DFT results

1. freestanding (111)-oriented nonpolar Pbcn HfO2 thin film with a thickness of 5 cation layers, indexed on a 4.9 × 5.7 × 5.2 Å cell, with 2 × (O replaced by NH) on each face per 48 Å² cell: r2SCAN+rVV10 (remark: not checked against measurements; it may have no barrier to the lower form; sensitive to the arrangement of H; only metastable) mean cation q_Bader (cation layer 1 from the higher-E_vac face) 2.55 e, mean cation q_Bader (cation layer 2 from the higher-E_vac face) 2.66 e, mean cation q_Bader (cation layer 3 from the higher-E_vac face) 2.67 e, mean cation q_Bader (cation layer 4 from the higher-E_vac face) 2.63 e, mean cation q_Bader (cation layer 5 from the higher-E_vac face) 2.60 e
2. vacuum-separated Hf0.5Zr0.5O2 (111) slab containing 5 cation planes and constructed from the non-centrosymmetric orthorhombic structure (space group Pca2_1), polar axis c, Hf and Zr in alternate planes, with 1 × (O²⁻ added on the positive face and O²⁻ taken off on the negative face) per 45 Å² cell: r2SCAN+rVV10 (remark: not checked against measurements; it may have no barrier to the lower form; only metastable) average cation Bader charge in cation layer 1 (counted from the positive polar surface) 2.61 e, average cation Bader charge in cation layer 2 (counted from the positive polar surface) 2.66 e, average cation Bader charge in cation layer 3 (counted from the positive polar surface) 2.66 e, average cation Bader charge in cation layer 4 (counted from the positive polar surface) 2.66 e, average cation Bader charge in cation layer 5 (counted from the positive polar surface) 2.63 e